Ti-Au-Al compound Ti$_3$AuAl$_2$ (space group No. 123), neutral point defect Ti$_\text{Au}$, relative to the pure elements, supercell of 24 atoms
functional: HSE06
remark: doubtful: it includes the strain energy of another functional's geometry
formation enthalpy: 1.05 eV

ordered PbS$_{0.5}$Se$_{0.375}$Te$_{0.125}$ (space group No. 2), neutral point defect Se$_\text{S}$ (site 2 of 2), relative to the pure elements, supercell of 32 atoms
functional: PET-OMat-S (machine-learned potential)
formation enthalpy: -0.02 eV